Simulation summary

Calculations on CN₃Ti₄ in #12 ((001) biaxial strain, ε = +0.75%) with GFN1-xTB (tight binding) yield an elastic strain energy of 1.571 meV atom⁻¹ and an average in-plane stress (σ_xx + σ_yy)/2 (tensile > 0) of 2.945 GPa.
With r²SCAN+rVV10, we obtain for HfS₇SeSn₃ in #6 (under uniaxial strain of +2% in the [100] direction) an elastic strain energy of 3.037 meV atom⁻¹ and a stress along the uniaxial loading direction (positive for tension) of 2.159 GPa.
With SevenNet-l3i5 (machine-learned potential), we obtain for In4SbAs3 in P3m1 (+0.8% biaxial strain in the (0001) plane) an elastic strain energy of 0.978 meV atom⁻¹ and an average in-plane stress (σ_xx + σ_yy)/2 (tensile > 0) of 0.623 GPa.
With PET-MAD-S 1.6 (machine-learned potential), we obtain for a 2D sheet of PtS₄Se₂Sn₂ (-1.6% in-plane biaxial strain) an elastic strain energy of 6.042 meV atom⁻¹ and an average in-plane stress (tensile positive) of -1.569 N/m.
With PBE, we obtain for ordered Hf₀.₄Zr₀.₆Se₂ in #12 (under uniaxial strain of +1.5% in the [010] direction) an elastic strain energy of 1.446 meV atom⁻¹ and a stress along the uniaxial loading direction (positive for tension) of 1.439 GPa.
Calculations on ordered Ba₀.₅Ca₀.₅TiO₃ in #99 ((001) biaxial strain, ε = -1.5%) with rigid-ion Morse (force field) (remark: doubtful: it relaxed to a cell whose proportions differ from the given one's by over 8%) yield an elastic strain energy of 4.581 meV atom⁻¹ and an average in-plane stress (σ_xx + σ_yy)/2 (tensile > 0) of -4.123 GPa.
With SevenNet-0 (machine-learned potential), we obtain for Co₄Mn₃P₄W in #6 (under biaxial strain of +2.25% in the (100) plane, other dimensions fixed) an elastic strain energy of 12.89 meV atom⁻¹ and an average in-plane stress (σ_xx + σ_yy)/2 (tensile > 0) of 7.714 GPa.
With PET-MAD-S 1.6 (machine-learned potential), we obtain for PdCo3GeSi3 in R3 (+1% biaxial strain in the (0001) plane) an elastic strain energy of 1.617 meV atom⁻¹ and an average in-plane stress (σ_xx + σ_yy)/2 (tensile > 0) of 2.255 GPa.
Calculations on zincblende gallium arsenide in #216 ((001) biaxial strain, ε = +0.75%) with rSCAN yield an elastic strain energy of 0.948 meV atom⁻¹ and an average in-plane stress (σ_xx + σ_yy)/2 (tensile > 0) of 0.914 GPa.
With PET-OMAD-S (machine-learned potential), we obtain for ordered Ta₀.₅Nb₀.₅N in #44 ((100) biaxial strain, ε = -3%) an elastic strain energy of 42.74 meV atom⁻¹ and an average in-plane stress (σ_xx + σ_yy)/2 (tensile > 0) of -22.17 GPa.
Calculations on ordered Zr₀.₇₅Ti₀.₂₅O₂ in #38 (under uniaxial strain of -0.5% in the [100] direction) with SevenNet-l3i5 (machine-learned potential) yield an elastic strain energy of 0.105 meV atom⁻¹ and a stress along the uniaxial loading direction (positive for tension) of -0.581 GPa.
Calculations on magnesium germanium nitride (MgGeN₂) in #156 (under uniaxial strain of +3% in the [0001] direction) with MACE-MPA-0 (machine-learned potential) yield an elastic strain energy of 8.179 meV atom⁻¹ and a stress along the uniaxial loading direction (positive for tension) of 7.000 GPa.
With PET-OMat-S+D3(BJ) (machine-learned potential), we obtain for ordered GaTe₀.₅Se₀.₅ in #156 (under biaxial strain of +1.6% in the (0001) plane, other dimensions fixed) an elastic strain energy of 4.242 meV atom⁻¹ and an average in-plane stress (σ_xx + σ_yy)/2 (tensile > 0) of 1.521 GPa.
Calculations on Ga₂In₃N₆Sc in #12 (+3% strain along the [001] axis, no transverse cell relaxation) with MACE-MPA-0 (machine-learned potential) yield an elastic strain energy of 10.22 meV atom⁻¹ and a stress along the uniaxial loading direction (positive for tension) of 9.055 GPa.
With r²SCAN, we obtain for Ba₂Cu₃LuO₆ in #123 (under uniaxial strain of +2.4% in the [001] direction) an elastic strain energy of 2.335 meV atom⁻¹ and a stress along the uniaxial loading direction (positive for tension) of 2.373 GPa.
With MACE-MPA-0 (machine-learned potential), we obtain for NiAs-type molybdenum mononitride (under uniaxial strain of +0.5% in the [0001] direction) an elastic strain energy of 0.211 meV atom⁻¹ and a stress along the uniaxial loading direction (positive for tension) of 1.307 GPa.
With rigid-ion Morse (force field), we obtain for ordered Mg₀.₂₅Zn₀.₇₅O in #38 (under uniaxial strain of -2% in the [100] direction) an elastic strain energy of 1.540 meV atom⁻¹ and a stress along the uniaxial loading direction (positive for tension) of -2.017 GPa.
With LDA, we obtain for cesium platinum iodide (Cs₂PtI₆) in #225 ((111) biaxial strain, ε = +0.8%) an elastic strain energy of 0.687 meV atom⁻¹ and an average in-plane stress (σ_xx + σ_yy)/2 (tensile > 0) of 0.378 GPa.
With EAM (force field), we obtain for Al₃Co₆TaTi₂ in #25 ((001) biaxial strain, ε = +1%) an elastic strain energy of 1.036 meV atom⁻¹ and an average in-plane stress (σ_xx + σ_yy)/2 (tensile > 0) of 1.167 GPa.
Calculations on tantala (Ta₂O₅) in #59 ((001) biaxial strain, ε = +1.5%) with LDA (remark: doubtful: it includes the strain energy of another functional's geometry) yield an elastic strain energy of 15.85 meV atom⁻¹.
With PET-OMat-S (machine-learned potential), we obtain for CdZnO2 in P3m1 (-1% biaxial strain in the (0001) plane) an elastic strain energy of 1.342 meV atom⁻¹ and an average in-plane stress (σ_xx + σ_yy)/2 (tensile > 0) of -1.483 GPa.
Calculations on a 2D sheet of CdCl₆Ti (+1.6% in-plane biaxial strain) with PET-OMat-S (machine-learned potential) yield an elastic strain energy of 1.698 meV atom⁻¹ and an average in-plane stress (tensile positive) of 0.359 N/m.
With PET-OMat-S+D3(BJ) (machine-learned potential), we obtain for a 2D sheet of O₄PbSn₃ (uniaxial strain of +2.4% parallel to the shortest primitive vector, no Poisson relaxation) an elastic strain energy of 2.629 meV atom⁻¹ and an in-plane uniaxial stress (+ tensile, − compressive) of 0.909 N/m.
With RPBE+D3, we obtain for ordered In₀.₅Ga₀.₅Se₀.₅Te₀.₅ in #160 ((0001) biaxial strain, ε = +2.4%) an elastic strain energy of 7.619 meV atom⁻¹ and an average in-plane stress (σ_xx + σ_yy)/2 (tensile > 0) of 1.662 GPa.
With PBE, we obtain for GaIn₂PSb₂ in #44 (shear strain of +3.6% between the [100] and [001] directions) an elastic strain energy of 3.943 meV atom⁻¹ and a τ of 1.146 GPa.
Calculations on 8H-zinc sulphide in #186 (under biaxial strain of +1% in the (10-10) plane, other dimensions fixed) with Stillinger-Weber (force field) yield an elastic strain energy of 1.919 meV atom⁻¹ and an average in-plane stress (σ_xx + σ_yy)/2 (tensile > 0) of 1.514 GPa.
Calculations on Al₂BIn₃N₆ in #157 (under uniaxial strain of -0.5% in the [0001] direction) with PET-MAD-S 1.6 (machine-learned potential) yield an elastic strain energy of 0.313 meV atom⁻¹ and a stress along the uniaxial loading direction (positive for tension) of -1.688 GPa.
With MACE-MPA-0 (machine-learned potential), we obtain for La₄LuO₉Y in #8 ((100) biaxial strain, ε = +1%) an elastic strain energy of 0.424 meV atom⁻¹ and an average in-plane stress (σ_xx + σ_yy)/2 (tensile > 0) of 0.440 GPa.
Calculations on ORuS in #31 ((001) biaxial strain, ε = -0.8%) with SevenNet-l3i5 (machine-learned potential) (remark: doubtful: it relaxed to a cell whose proportions differ from the given one's by over 8%) yield an elastic strain energy of 0.685 meV atom⁻¹ and an average in-plane stress (σ_xx + σ_yy)/2 (tensile > 0) of -0.921 GPa.
With r²SCAN, we obtain for ordered Sn₀.₅Ge₂.₅N₄ in #166 (under biaxial strain of -2.4% in the (11-20) plane, other dimensions fixed) an elastic strain energy of 25.10 meV atom⁻¹ and an average in-plane stress (σ_xx + σ_yy)/2 (tensile > 0) of -16.04 GPa.
Calculations on BaSr2O3 in P-3m1 (-2% uniaxial strain along [0001]) with SevenNet-l3i5 (machine-learned potential) yield an elastic strain energy of 2.757 meV atom⁻¹ and a stress along the uniaxial loading direction (positive for tension) of -2.268 GPa.
Calculations on α-quartz silica in #154 (under biaxial strain of -4.5% in the (0001) plane, other dimensions fixed) with PBEsol yield an elastic strain energy of 16.16 meV atom⁻¹ and an average in-plane stress (σ_xx + σ_yy)/2 (tensile > 0) of -4.455 GPa.